Calculated properties

The (100) surface of Ag2 Al6 Ga1 (C2/m) (12.7 Å slab) was studied in PBEsol, where its density of states within about 0.2 eV of the Fermi level equals 0.457 states/eV per atom.
The (110) surface of FePt4Pd (P4/mmm) (3.9 Å film) was studied in vdW-DF2, where its density of states within about 0.2 eV of the Fermi level equals 1.522 states/eV per atom, its spin polarisation near the Fermi level equals -3.67 % and its largest spin moment on one atom equals 3.216 μB.
B4 Nb2 Sc1 (Immm) was studied in PBEsol, where its density of states within about 0.2 eV of the Fermi level equals 0.238 states/eV per atom, its shear modulus (Hill average) equals 217.4 GPa, its Young's modulus (Hill average) equals 505.4 GPa, its Poisson's ratio (Hill average) equals 0.162, its longitudinal speed of sound in a polycrystal equals 9.349 km/s and its transverse speed of sound in a polycrystal equals 5.938 km/s.
Within HSE06, the (001) surface of Co1 Ni2 Se4 (C2/m) (15.9 Å slab) is found to have a density of states within about 0.2 eV of the Fermi level of 0.477 states/eV per atom.